DFT results

r2SCAN+rVV10 predicts that arsenic replacing tin in rhombohedral ScSnO₂ in R3̄m (substituted fraction x = 1/7) has a density of states within about 0.4 eV of the Fermi energy of 0.130 states/eV per atom. r2SCAN+rVV10 predicts that iron replacing nickel (site 3 of 3) in orthorhombic Co₃Ni₅ in Cmmm (substituted fraction x = 1/20) has a density of states within about 0.4 eV of the Fermi energy of 0.918 states/eV per atom, a spin polarization around the Fermi energy of -70.40 %, a total spin moment ms of the cell of 39.16 μB and a highest spin magnetic moment among all atomic sites of 3.016 μB.